Simulation summary

[r²SCAN+rVV10] NH2 adsorbed on fluorinated α-Al2O3(0001), with 15.3 bridging F per nm², coverage 0.73 per nm², intact: deformation energy of the surface = 0.02 eV, deformation energy of the adsorbate = 0.00 eV, interaction energy of the deformed adsorbate and surface = -0.16 eV, nonlocal dispersion term of the adsorption energy = -0.07 eV, zero-point energy change on adsorption = 0.03 eV, highest harmonic wavenumber of the adsorbate = 3453 cm-1